First-principles data

Crystal & Symmetry & Case & Theory & Remark & Result \\
\hline
BaH2I2O7 & C2/c & bromine replacing oxygen (BrO) (site 4 of 4), 1-in-14 replacement & LDA & doubtful & total magnetic moment per cell 0.487 μ_B; highest spin moment of any atom 0.157 μ_B \\
InSe3 & P1 & Bi substituting for Se (site 6 of 6), 2.78% Bi & r2SCAN+rVV10 & - & total magnetic moment per cell 1 μ_B; highest spin moment of any atom 0.313 μ_B \\
TlInTiF6 & Cm & sulfur replacing fluorine (SF) (site 3 of 4), 1-in-24 replacement & PBEsol & - & total magnetic moment per cell 1 μ_B; highest spin moment of any atom 0.201 μ_B \\
In2S2Te & I41md & arsenic replacing sulfur (AsS), 1-in-12 replacement & PBEsol & doubtful & total magnetic moment per cell 0.327 μ_B; highest spin moment of any atom 0.062 μ_B \\
Ga3BN3P & P3m1 & neutral gallium vacancy (VGa) (site 3 of 3), periodic cell with 32 atoms & PBEsol & doubtful: the moment doesn't fit the electron count, so bands are partly filled on this k-mesh & total magnetic moment per cell 2 μ_B; highest spin moment of any atom 0.422 μ_B \\
ilmenite-type CuVO3 & R-3 & iridium replacing copper (Ir(Cu)), 1-in-8 replacement & r2SCAN+D3(BJ)-ATM & - & total magnetic moment per cell 2 μ_B; highest spin moment of any atom 0.696 μ_B \\
B20 RuGe & - & zirconium replacing ruthenium (ZrRu), 1-in-16 replacement & HSE03 & doubtful & total magnetic moment per cell 2 μ_B; highest spin moment of any atom 0.421 μ_B \\
beta-magnesium molybdate & - & germanium replacing oxygen (GeO) (site 2 of 5), 1-in-32 replacement & PBEsol & - & total magnetic moment per cell 2 μ_B \\
alpha′-gallium(III) sulfide & Cc & bismuth replacing sulfur (BiS) (site 2 of 3), 1-in-18 replacement & TM & - & total magnetic moment per cell 1 μ_B; highest spin moment of any atom 0.390 μ_B \\
Sr3PbTe4 & Pmmm & neutral hydrogen in an interstitial position (H(i)), periodic cell with 32 atoms & BEEF-vdW & - & total magnetic moment per cell 1 μ_B; highest spin moment of any atom 0.183 μ_B \\
beta-copper(II) orthovanadate & - & ruthenium replacing vanadium (Ru(V)), 1-in-4 replacement & SOGGA11 & not the ground state; doubtful: the moment doesn't fit the electron count, so bands are partly filled on this k-mesh & total magnetic moment per cell 2.576 μ_B; highest spin moment of any atom 0.516 μ_B \\
SrAl4O7 & C2/c & Na substituting for Sr, 1 in 4 & PBEsol & - & total magnetic moment per cell 1 μ_B; highest spin moment of any atom 0.319 μ_B \\
B-type scandium oxide & - & cadmium replacing scandium (CdSc) (site 2 of 3), 1-in-18 replacement & r2SCAN & - & total magnetic moment per cell 0.988 μ_B; highest spin moment of any atom 0.222 μ_B \\
BS2 (boron disulfide) & P21/c & germanium replacing boron (GeB) (site 2 of 2), 1-in-8 replacement & r2SCAN+D3(BJ) & - & total magnetic moment per cell 1 μ_B; highest spin moment of any atom 0.099 μ_B \\
Ga2Se2Te & I41md & nickel replacing gallium (NiGa), 1-in-16 replacement & r2SCAN+rVV10 & doubtful: the moment doesn't fit the electron count, so bands are partly filled on this k-mesh & total magnetic moment per cell 1.25 μ_B; highest spin moment of any atom 1.185 μ_B \\
Y4Sc3InN8 & R3m & neutral yttrium vacancy (VY) (site 4 of 4), periodic cell with 48 atoms & DD-RSH-CAM & doubtful: the moment doesn't fit the electron count, so bands are partly filled on this k-mesh & total magnetic moment per cell 2.556 μ_B; highest spin moment of any atom 0.512 μ_B \\